Computed values

1. tetragonal Ti2Bi (100) in I4/mmm, 10.2 Å thick film: BEEF-vdW DOS within ~0.2 eV of E_F 1.589 states/eV per atom